We ran PET-OMat-S (machine-learned potential) on a two-dimensional structure of Hf3SnS4Se4 and found that its energy of mixing from HfSSe and SnSSe as such sheets is 28.52 meV/atom.